Computed values

With rev-vdW-DF2, we obtain for adsorbed cyclic CH2CH2CH2CH2CH2 on the RhAl(110) surface exposing both Al and Rh (remark: this method missed its lab check on binding energies) a harmonic Gibbs free energy of adsorption at 10 Pa and 200 °C of 0.58 eV, a harmonic Gibbs free energy of adsorption at 10 Pa and 300 °C of 0.83 eV and a harmonic Gibbs free energy of adsorption at 10 Pa and 400 °C of 1.07 eV.

With ωB97M-V//ωB97X-D3(BJ), we obtain for the gas-phase ligand-exchange reaction WCl5 + Zn(C2H5)2 → W(C2H5)Cl4 + Zn(C2H5)Cl (remark: not checked against measurements; strong spin-orbit coupling is left out) an enthalpy of activation at 298 K (doublet pathway, from separated reactants) of -23.9 kJ/mol.

Calculations on a Ga atom (bonded to 5 O at 1.86 to 2.09 Å) in a-InGaZnO (In:Ga:Zn = 2:1:1) (defect-free quenched configuration #7) with HSE06 on r2SCAN geometries (remark: such values missed their lab check; a learned potential made the glass) yield a ⁷¹Ga quadrupole coupling constant (C_Q) of -18.0 MHz.

Calculations on an O atom (bonded to 3 Ga; 2.58 Å from the defect) at an O vacancy holding two H (charge +2; as one H on metal and a hydroxyl; the missing O was bonded to 2 In, 1 Ga and 1 Zn; nearest metals Zn at 2.0 Å, Ga at 2.1 Å, In at 2.5 Å, In at 2.9 Å and Ga at 3.2 Å) in a-InGaZnO (In:Ga:Zn = 1:2:1) with r²SCAN (remark: not checked against measurements; a learned potential made the glass; without the cell's charged background, about 0.2 eV higher per unit of positive charge; with the core hole its sign may differ) yield an initial-state O 1s core-level shift (CLS) from the mean O binding energy in the defect-free film of 0.22 eV and an O 1s binding energy shift without final-state effects, relative to the same atom in the absence of the defect of 0.14 eV.

Calculations on the gas-phase insertion pathway from InCl3 + SiCl2 to In(SiCl3)Cl2 with ωB97M-V//ωB97X-D3(BJ) yield a reaction enthalpy ΔHr (298 K) of -155.4 kJ/mol, a Gibbs free energy of reaction at 100 °C and 1 bar of -94.4 kJ/mol, a Gibbs free energy of reaction at 200 °C and 1 bar of -77.1 kJ/mol, a Gibbs free energy of reaction at 300 °C and 1 bar of -59.8 kJ/mol and a Gibbs free energy of reaction at 400 °C and 1 bar of -42.5 kJ/mol.

Calculations on the reaction InCH3(g) + H* → InH(CH3)* (insertion in a surface bond) at a surface Ga atom on GaN(0001) surface with hydrogen adatoms (H coverage of 3/4 monolayer, surface supercell of 1.05 nm²) with r2SCAN+rVV10 (remark: not checked against measurements) yield a pre-reaction adsorption energy, negative when bound of -2.35 eV.

Calculations on the band of the Si-N stretch of NH2 bonded to Si (mixed with the bend of CH bonded to two C and Hf; motion of the slab's own bonds; one mode per cell) at the reacting site after the step N-H* + Hf(MeCp)2Me(OMe) → N-Hf(MeCp)2(OMe)* + CH4 on (0001) face of beta-Si3N4 carrying 6.0 NH2 sites and 6.0 NH sites per nm² (1.5 nm² surface cell) with r2SCAN+rVV10 (remark: the product may have lower forms) yield an avg. bond length (stretching bonds) of 1.730 Å, a Cartesian force constant of the bonded pair projected onto the bond axis of 19.8 eV/Å² and a portion of the band attributable to the stated motion of 42 %.

With ωB97M-V//ωB97X-D3(BJ), we obtain for gas-phase fragmentation of the La(SiH3)Cl2⁻ anion to Cl⁻ and neutral La(SiH3)Cl (remark: not checked against measurements) an E_diss at 0 K of 3.31 eV.

With HISS, we obtain for hydrogen interstitial near the heterointerface of an amorphous HfO2 film on amorphous InGaZnO4 (5.6 Å from interface 2 in a-HfO2, bonded to 1 O for q = +1 and to 2 Hf for q = -1) (remark: one site in one model; one charge is only metastable; the same calculation in HSE06 missed its lab check) a (+1/-1) charge transition level above the VBM of amorphous InGaZnO4 of 4.28 eV.

With PBE0-D3(BJ)//ωB97X-D3(BJ), we obtain for the gas-phase ion-pair formation e⁻ + SnF4(NMe3) → SnF3(NMe3)⁺ + F⁻ + e⁻ (remark: not checked against measurements) an Eth (thermochemical, 0 K) of 8.61 eV.

With B2GP-PLYP-D3(BJ)//ωB97X-D3(BJ), we obtain for gaseous Ni(OH) (name: hydroxonickel) (remark: not checked against measurements; spin-contaminated; an electronic state is unsure; a ground state's spin is unsure) an electron affinity E(optimized neutral) − E(optimized anion) of 1.17 eV.

Calculations on Hf0.75Zr0.25O2:La (Pca2₁, 12.5% cation-site substitution, 3.12% of O sites vacant for charge balance) (zero pressure, one Hf21Zr7La4O62 SQS) with r2SCAN+rVV10 (remark: not checked against measurements; uncertain, as one strain is very soft) yield a BH of 202 GPa and a shear modulus G (VRH) of 80 GPa.

With CCSD(T)//ωB97X-D3(BJ), we obtain for the gas-phase dissociative electron attachment e⁻ + InH2(tBu) → InH2 + tBu⁻ (remark: not checked against measurements) an Eth (thermochemical, 0 K) of 2.31 eV.

Calculations on an ordered monolayer of the phosphonic acid C10H6F17O3P (R-PO(OH)2 → RPO3H* + ½ H2, R = 1H,1H,2H,2H-perfluorodecyl) on bare Ta(110) surface (3.72 molecules/nm², 2 per cell) with rev-vdW-DF2 (remark: this kind of calculation missed its lab check; such tilts were far too large) yield a mean chain tilt from the substrate normal of 21.5 degrees.

With CCSD(T)//ωB97X-D3(BJ), we obtain for the gas-phase dissociative electron attachment e⁻ + Mo(CNMe) → Mo + CNMe⁻ (as loosely held pieces) (CNMe: methyl isocyanide) (remark: not checked against measurements; a ground state's spin is unsure) an Eth (thermochemical, 0 K) of 0.76 eV.

With HSE06 on r2SCAN geometries, we obtain for an In atom (bonded to 6 O; to 5 O without the defect; 2.30 Å from the defect) at an O vacancy (charge +2; the missing O was bonded to 2 In, 1 Ga and 1 Zn; nearest metals Ga at 2.1 Å, In at 2.3 Å, Zn at 2.5 Å, In at 2.7 Å and Ga at 3.6 Å) in a-InGaZnO (In:Ga:Zn = 1:3:2) (remark: such values missed their lab check, which had only other elements; a learned potential made the glass; includes a lasting rearrangement of the glass; the sign means little, as η is near 1) a C_Q(¹¹⁵In) of -263 MHz.